Calculated properties

| formula | space group | system | functional | substitution energy [eV] |
|---|---|---|---|---|
| monoclinic Al2Cu2S3Se | C2 | Co_Cu, 1 in 8 | MACE-MPA-0+D3(BJ) (machine-learned potential) | 0.70 |